With harmonic transition-state theory on optB88-vdW//rev-vdW-DF2, we obtain for SiH₂Cl₂* → SiHCl₂* + H* over RuSi(110) in the CsCl structure type, Ru/Si-terminated, carrying 2.1 TMM/nm² (0.97 nm² cell, tmm: trimethylenemethane) (remark: the same calculation in rev-vdW-DF2 missed its lab check on clean surfaces' barriers; the surface itself rearranges; the layer rearranges into a higher form than its reference, and a lower one may exist) a log₁₀(k_−1/s⁻¹), reverse step, per site with θ = 1 for each reacting adsorbate, T = 300 °C of 5.9 and a log₁₀ of the reaction probability per gas-surface collision at 300 °C, without blocking by the layer of 0.0. Calculations on a surface Mo atom (bonded to 10 Mo, and to O of the adsorbate; level with the adsorbate-free surface's top heavy atom) beside intact adsorbed 2,2,6,6-tetramethyl-3,5-heptanedione (enol) on bare Mo(110) surface (adsorbed at a surface density of 0.65 × 10¹⁴ per cm²) with r2SCAN+rVV10 yield a shortest Mo–Mo bond of 2.62 Å, a longest Mo–Mo bond length of 3.18 Å and a Mo–O(ads) bond length of 2.10 Å. Calculations on an O atom (bonded to 2 O, and to Zr of the surface) of intact adsorbed O3 on bare monoclinic ZrO2(-111) (coverage 0.75 per nm²) with PBEsol ΔSCF on r2SCAN+rVV10 geometries (remark: its lab check passed, but had no case like this; less sure, as electrons probably drifted into a level that the hole pulls down) yield an O 1s core-level binding energy (CLBE, from the surface's pre-adsorption vacuum level, aligned to one measured peak) of 540.14 eV and a ΔBE(O 1s) vs. the substrate peak of 4.80 eV. Calculations on the reaction Cl* + H* → HCl(g) (recombinative desorption) at two top atoms that face each other across a trough (In-Cl and Sb-H) on otherwise clean InSb(110) surface (periodic surface cell, 1.80 nm²) with RPBE//r2SCAN+rVV10 (remark: r2SCAN+rVV10 missed its lab check on barriers) yield an activation energy Ea of 0.41 eV, a reverse barrier from the adsorbed products of 0.13 eV and an overall activation energy, largest rise from any state to a later one, with desorption included of 0.41 eV. Calculations on the transition state of the gas-phase protolysis Pt(CH3)CpI2 + HI → PtCpI3 + CH4 (singlet path) with ωB97X-D3(BJ) yield a magnitude of the imaginary vibrational frequency of 748 cm⁻¹, a Pt–H bond length (additional bond between the reactants) of 1.98 Å, a bond order (Mayer) of the additional Pt···H bonding interaction between the reactants of 0.14 and a net charge of the first reactant fragment from Hirshfeld population analysis of 0.45 e. With r2SCAN, we obtain for an O atom (bonded to 4 Zn; 3.46 Å from the defect) at an O vacancy (charge +2; the missing O was bonded to 4 Zn; nearest metals Zn at 2.0 Å, Zn at 2.1 Å, Zn at 2.3 Å, Zn at 2.5 Å and Zn at 3.3 Å) in amorphous In-Zn-O with In:Zn = 1:5 (remark: such values missed their lab check; a learned potential made the glass; includes a lasting rearrangement of the glass) a nuclear quadrupole coupling constant C_Q of ¹⁷O of -2.94 MHz and a η (EFG) of 0.05. Calculations on the entrance complex for the HfCl₃ + GeH₃Cl abstraction channel of the gas-phase HfCl₄ + GeH₃ reaction (S = 1/2) with ωB97X-D3(BJ) yield an entropy minus the summed entropies of the isolated reactants, all at 1 bar and 298 K of -135.4 J/(mol K), a Hf–Ge bond length (additional bond between the reactants) of 3.06 Å, a bond order (Mayer) of the additional Hf···Ge bonding interaction between the reactants of 0.32, a net charge of the first reactant fragment from Hirshfeld population analysis of -0.10 e and an integrated spin density on the atoms of reactant 1 of 0.34. Calculations on the gas-phase abstraction Rh(EtCp)(chd) + Br → Rh(cyclo[C(CHCH3)CHCHCHCH])(chd) + HBr (chd: 1,3-cyclohexadiene) with PBE0-D3(BJ)//ωB97X-D3(BJ) (remark: the same calculation in ωB97M-V missed its lab check on transition metals' reaction enthalpies) yield a ΔH of reaction at 298 K of -2.9 kJ/mol.